Calculated properties

* Ti₆Ni₃AgAl₂ (I4mm, tetragonal): HSEsol calculated band-gap energy 0.00 eV
* Zr₂SeTe₃, Nb atom occupying a Zr lattice site (next to 6 Te) in a sheet, 1 out of 12: DFT-r2SCAN lattice parameter a 7.849 Å, vertical height h between the lowest and highest atoms 3.635 Å, mean dopant–neighbour distance over the 6 closest atoms 2.842 Å, areal strain based on area per atom -1.805 %
* NiCl2 (P63mc), sheet, 1 layer: HISS CBM depth below vacuum 3.66 eV
* Y4SiGeS2 (I-4m2), P substituting for Ge, 1 in 4: DFT-PBEsol near-Fermi-level density of states (DOS, window half-width ≈ 0.4 eV) 0.220 states/eV per atom
* Au₂CuSn₄(110) surface (C2/m, monoclinic), 11.6 Å thick layer: DFT-r2SCAN surface energy σ 0.74 J m-2
* Cu₂SnCl₆ (R3, rhombohedral): SevenNet-l3i5+D3(BJ) (machine-learned potential) (remark: without LO-TO splitting) ω_max(Γ) 295 1/cm
* Ag4Cl3Br (I-42m), Se substituting for Cl (site 2 of 2), 1 in 12: DFT-r2SCAN substitution energy E_sub 1.67 eV
* Au₄Ag₂LiCd₂ (Cm, monoclinic): r2SCAN+D4+SOC (remark: doubtful: it includes the strain energy of another functional's geometry) energy relative to the composition-weighted average of Au₄Ag₂Li₃ and Au₄Ag₂Cd₃ in their C2/m forms -10.35 meV per atom
* Ca2PtAu (P4/mmm), In substituting for Au, 1 in 8: DFT-PBEsol substitution energy E_sub 0.78 eV
* Ca3Ag2F8 (P2/m), (100) surface, 13.3 Å film: DFT-r2SCAN CBM depth below vacuum 3.40 eV
* TiNbMo6 (Amm2), neutral Mo vacancy (site 1 of 4), 32-atom cell: DFT-HSE06 near-Fermi-level density of states (DOS, window half-width ≈ 0.4 eV) 0.612 states/eV per atom
* Rb₃LaCl₆ (R-3, rhombohedral), Hf atom occupying a La lattice site, 1 out of 4: PET-OMat-S (machine-learned potential) substitution energy E_sub 2.52 eV
* CsRb₂Ag₃As₂ (R-3m, rhombohedral): rSCAN V/N 30.9 Å3/atom
* Pt₃Cu(110) surface (P4/mmm, tetragonal), 5.8 Å thick layer: DFT-HSE06 (remark: doubtful: it includes the strain energy of another functional's geometry) surface energy σ 1.93 J m-2
* Sc₆PAs₅(010) surface (C2/m, monoclinic), 17.1 Å thick layer: DFT-r2SCAN average nearest-neighbor distance 2.676 Å, z_max − z_min of the slab's atomic positions 15.71 Å, minimum nearest-neighbour distance 2.551 Å
* YFe4Si2 (P42/mnm): MS-B86bl near-Fermi-level density of states (DOS, window half-width ≈ 0.4 eV) 0.666 states/eV per atom, near-EF spin polarization -30.18 %, largest atomic spin magnetic moment 1.155 Bohr magnetons